Computed values

Task: estimate the DFT-PBEsol result for the Fe-Co-Pt-Pd compound Fe3Co4PtPd4 [Pmm2, No. 25].
Answer: density of states within about 0.4 eV of the Fermi energy 0.847 states/eV per atom, degree of spin polarisation around EF -54.06 % and maximum site-projected spin moment 2.969 Bohr magnetons